Task: estimate the DFT-r2SCAN result for Cu<sub>4</sub>Si (space group I4/m) (+1% uniaxial strain along [110], other dimensions held).
Answer: average nearest-neighbor distance 2.481 angstrom, distance from copper to the closest atom in its first coordination shell 2.473 angstrom and longest Cu bond length in the first coordination shell 2.577 angstrom